Calculated properties

With r2SCAN meta-GGA, we obtain for stannite Cu2HgSnS4 a density of 5.59 g/cm³, an energy above competing phases of 6 meV/atom and a cohesive energy of 3.30 eV/atom. Measurements on it find a density of 5.56 g/cm³ (tetragonal, experimental density).
Calculations on Rb2AlF5 (Pnma) with r2SCAN meta-GGA yield a density of 3.98 g/cm³, an energy above competing phases of -5 meV/atom and a cohesive energy of 4.70 eV/atom.
Calculations on Zr2Co (I4/mcm) with r2SCAN meta-GGA yield a density of 7.18 g/cm³, an energy above competing phases of 46 meV/atom, a cohesive energy of 5.54 eV/atom and a states at Fermi level of 0.85 per eV per atom.
Calculations on MnAlSiO5 (Pnnm) with r2SCAN+U yield a density of 3.43 g/cm³ and an energy above competing phases of -10 meV/atom.
Calculations on Zr2Be2In (P-3m1) with r2SCAN meta-GGA yield a density of 5.74 g/cm³, an energy above competing phases of 558 meV/atom, a cohesive energy of 4.08 eV/atom and a states at Fermi level of 0.69 per eV per atom.
With r2SCAN+rVV10, we obtain for ScTiN2 (R-3m) a density of 4.90 g/cm³, a cohesive energy of 6.83 eV/atom and a states at Fermi level of 0.32 per eV per atom.
Calculations on TbBiO2Cl2 (P4mm) with r2SCAN+rVV10 yield a density of 7.45 g/cm³ and an energy above competing phases of -5 meV/atom.
With r2SCAN meta-GGA, we obtain for RhGeTe (Pbca) a density of 8.45 g/cm³, an energy above competing phases of -51 meV/atom and a cohesive energy of 4.38 eV/atom.